Simulation summary

DFT-PBEsol run on CaAl2Si2, (11-20) film, about 8 Å thick, with Y for the outermost Ca finished: electronic DOS in a window of about ±0.2 eV centered on the Fermi energy = 0.463 states/eV per atom
DFT-PBE run on Zn₂SSe in No. 156, neutral missing S atom (v_S) (site 1 of 2), 32-atom cell, μi = μi(pure element) finished: defect formation enthalpy ΔHf = 3.5 eV
rev-vdW-DF2 run on MoSeTe in P3m1, sheet, 2 layers finished: computed minimum direct energy gap = 0.781 eV
HSE06@PBE run on MgZn₄SSe₄ in No. 8 finished: computed maximum gap around the Fermi energy = 2.329 eV, computed E_gap (HOMO-LUMO) = 2.329 eV
DFT-PBEsol run on LaNiBN (001) surface in No. 129, 7.4 Å thick film finished: electronic DOS in a window of about ±0.2 eV centered on the Fermi energy = 0.560 states/eV per atom
DFT-PBE run on Hf₂NbN₃ in No. 164 finished: lattice parameter along the a axis = 3.180 Å, lattice constant c = 7.794 Å
r2SCAN+D3(BJ) run on In₂GaAlSb₄ (010) surface in No. 8, 4.5 Å thick film finished: conduction band minimum below the vacuum level = 3.7 eV
DFT-PBEsol run on Al7Te10 in R32, Si substituting for Al (site 3 of 3), 1 in 14 (remark: doubtful: the moment doesn't fit the electron count, so bands are partly filled on this k-mesh) finished: total spin magnetic moment of the cell = 0.750 μ_B, maximum site-projected spin moment = 0.109 μ_B
MACE-MPA-0 (machine-learned potential) run on In₂AsSb (112̄0) surface in No. 156, 9.0 Å thick film finished: E_surf = 0.3 J m-2
DFT-PBEsol run on cupric oxide (CuO) in No. 131, (101) face, 5.0 Å thick film finished: electronic DOS in a window of about ±0.2 eV centered on the Fermi energy = 0.655 states/eV per atom
DFT (LDA) run on Y₂Ni₂Ge, slab cut parallel to the (100) plane, with a thickness of about 8 Å, orientation given in the ordered crystal's own axes finished: electronic DOS in a window of about ±0.2 eV centered on the Fermi energy = 0.724 states/eV per atom
rSCAN run on indium(I) chloride (InCl) in No. 63, (001) face, 13.4 Å thick film (remark: doubtful: it includes the strain energy of another functional's geometry) finished: E_surf = 0.1 J m-2